At the GGA-PBEsol level, the (100) surface plane of tetragonal CaPdNiP2 [No. 119] (film 8.0 angstroms in thickness) shows a work function φ of 3.97 eV.

According to r2SCAN+rVV10, the (101) surface of Sc5Co4Cu [P4/mmm] (12.0 Å film) has a work function φ of 3.61 eV.

According to r2SCAN+rVV10, substitutional Br on the S site (site 1 of 2) in monoclinic Zn3S2Te [No. 9] (1 of 12 replaced) has a calculated widest gap in the density of states around E_F of 1.971 eV and a calculated E_gap (HOMO-LUMO) of 0.000 eV.

According to PET-OMat-S+D3(BJ) (machine-learned potential), rhombohedral KInSbH [No. 160] has a lowest zone-center optical phonon frequency (negative if imaginary) of 79.62 cm⁻¹.

At the GGA-PBEsol level, rhombohedral Ta2V3Cu [No. 166] shows a DOS near E_F (about ±0.4 eV) of 1.132 states/eV per atom.

According to HSE, a neutral Ga monovacancy (site 1 of 2) in monoclinic In2GaAlP4 [No. 6] (32-site supercell) has a calculated widest gap in the density of states around E_F of 1.621 eV and a calculated E_gap (HOMO-LUMO) of 0.000 eV. In the lab, undoped Al0.25Ga0.25In0.5P (alloy, F-43m) shows a band gap of 2.25 eV (disordered alloy, at direct-indirect crossover composition).

At the WC level, Cd2SnPbPAs3 [P1] shows a heat of formation of 0.01 eV per atom.

According to HSE, NbV2Ru6Zn3 [Immm] has a calculated E_g of 0.00 eV.